Within r2SCAN+rVV10, the (001) surface of Ge4SeS3 [P-1] (ending in 2 Ge over SeS, from the bulk band edges) is found to have an ionisation energy of 4.93 eV.
Within r²SCAN, the (011) surface of HfFe2Si2 [Pbcm] (ending in Hf over Si) is found to have an E_vac − E_F of 4.33 eV.
Within HSE06, a defect pair of a vacancy on the In sublattice and a Zn antisite on the Ga site in IGZO (InGaZnO4) [P2/m, no. 10] (an ordered alloy) (remark: the host may rearrange around Zn_Ga–v_In(-1); Zn_Ga–v_In can rearrange into a lower defect) is found to have an E_b (isolated defects minus complex) for Fermi energy at mid-gap of 0.04 eV.
A vacancy on the O sublattice in BaZn2(AsO4)2 [P21/c, no. 14] (site 4e at 0.44 0.64 0.62) was studied in DD-RSH-CAM (remark: further charges may be stable), where its (2+/0) charge transition level above the VBM equals 3.95 eV and its (2+/0) charge transition level below the CBM equals 3.90 eV.
Ga-site Mg in chalcopyrite In0.5Ga0.5As was studied in r2SCAN+rVV10 with HSE06 band edges, where its acceptor ionization energy (0/-) equals 0.02 eV and its (0/-) charge transition level below the CBM equals 0.84 eV.
Within r2SCAN with HSE06 band edges, O-site F in monoclinic strontium zinc tungstate (site 4e at 0.31 0.24 0.03) (remark: further charges may be stable; The perfect crystal gains by a distortion that a defect or a carrier set off in another calculation, so it is probably unstable at 0 K, and these numbers are for the undistorted form) is found to have a zero-phonon line energy E_ZPL for capture of a hole by the defect with charge 0 of 3.60 eV, an E_rel (h⁺ capture at q = 0) of 1.00 eV, an average phonon energy for hole capture in charge state 0 of 75 meV, a lower bound on the electron–phonon coupling strength (Huang–Rhys S) for hole capture at defect charge 0 of 13.4, a classical hole capture barrier (q = 0) of 1.68 eV and a vertical emission energy for radiative hole capture by the 0 state of 2.59 eV.
Within r²SCAN, a (10-10)-oriented RbPbIO6 surface [P6322, no. 182] (outermost layer Pb (out of PbI), subsurface 2 O, 2 O, I (out of PbI) and 2 O) is found to have an E_vac − E_F of 6.22 eV.
Within r²SCAN, a (0001)-oriented intermetallic Y5In3 surface [P63/mcm, no. 193] (outermost layer Y3In3, subsurface 2 Y) is found to have an E_vac − E_F of 3.66 eV.
Within r2SCAN+rVV10, a (001)-oriented C22H18CuN10O14S4 surface [P-1, no. 2] (outermost layer H (out of COH), subsurface half a layer of C, H (out of NH), NH, half a layer of C, N (out of ON), H, H (out of OH) and H, from the bulk band edges) is found to have an ionisation energy of 6.23 eV.
Within r2SCAN+rVV10, a (001)-oriented chalcopyrite MgSnAs2 surface [I-42d, no. 122] (outermost layer half a layer of As, subsurface MgSn) is found to have a theoretical band gap energy at the crystal face of 0.78 eV.
A random alloy of CuWxMo1−xO4 (x = 0.5) [P-1, no. 2] was studied in r²SCAN, where its volume per atom equals 11.1 A^3/atom.
Within r2SCAN+rVV10, a (0001)-oriented 1T-silicon ditelluride surface (outermost layer Te, subsurface Si) is found to have a cleavage energy per unit area of 19.4 meV/Å^2 and a mean in-plane tensile surface stress of 0.1 N/m.
a (111)-oriented Heusler ScCu2Ga surface (outermost layer Sc, subsurface Cu) was studied in r²SCAN, where its E_vac − E_F equals 2.81 eV.
Within r2SCAN with HSE06 band edges, O-site Cl in magnesium titanium oxide (Mg6TiO8) [Fm-3m, no. 225] (site 24e at 0.23 0 0) is found to have an emission FWHM at 300 K for hole capture in charge state 0 of 0.75 eV.
Within r2SCAN with HSE06 band edges, La-site Sm in LaZnPO [P4/nmm, no. 129] (in the growth that favours it most) is found to have a charge-state 0 formation energy (E_F at the VB maximum) of 0.21 eV.
Within r²SCAN, the (14-50) face of gadolinium yttrium oxide (Gd3YO6) [R-3, no. 148] (outermost layer O (out of GdO), subsurface O, Gd (out of GdO) and Gd4Y2O8) is found to have an E_surf of 1.39 J m-2.
Within HSE06, Si vacancy in Cd2Si2AsP3 [C2] (remark: further charges may be stable) is found to have a (2+/+) charge transition level above the VBM of 0.57 eV, a (2+/+) charge transition level below the CBM of 1.34 eV, a (+/0) charge transition level above the VBM of 0.67 eV, a donor ionization energy (+/0) of 1.24 eV, a (0/2-) charge transition level above the VBM of 1.57 eV and a (0/2-) charge transition level below the CBM of 0.34 eV.
Within r2SCAN with HSE06 band edges, a vacancy on the Fe sublattice in arsenopyrite-type FeSbS (in the growth that favours it most) (remark: further charges may be stable) is found to have a formation energy with the Fermi level at midgap of 1.64 eV.
Within r²SCAN, a self-trapped hole in CuBSe2 [Pna21, no. 33] (remark: no self-trapped carrier was found) is found to have an E_ST of 0.00 eV.
A Be antisite on the Ge site in BeGeP2 [I-42d, no. 122] (in the growth that favours it most) was studied in r2SCAN with HSE06 band edges (remark: further charges may be stable), where its formation energy with the Fermi level at midgap equals 0.84 eV.
Within r²SCAN, the (11-20) face of lanthanum zinc aluminum sulfide (La3ZnAlS7) [P63, no. 173] (outermost layer La, subsurface S) is found to have a depth of empty surface states below the conduction band minimum of 0.12 eV and a mean in-plane tensile surface stress of 0.3 N/m.
Within r2SCAN with HSE06 band edges, Cu-site Mg in CuPN2 [I-42d, no. 122] (in equilibrium with the phases into which the crystal would decompose) is found to have a charge-state +1 formation energy (E_F at the VB maximum) of 0.81 eV and a charge-state 0 formation energy (E_F at the VB maximum) of 4.04 eV.
Within r2SCAN+rVV10, the (010) face of tin(II) methylphosphonate (CH3O3PSn) [P21/c, no. 14] (outermost layer H, subsurface H and C) is found to have an E_surf of 0.11 J m-2.
A dilute As solute in intermetallic Yb3Pd [Pnma, no. 62] was studied in r²SCAN (remark: it replaces Pd), where its dissolution energy at saturation equals 0.55 eV and its relaxation volume ΔV_rel equals 2.4 Å³ per solute atom.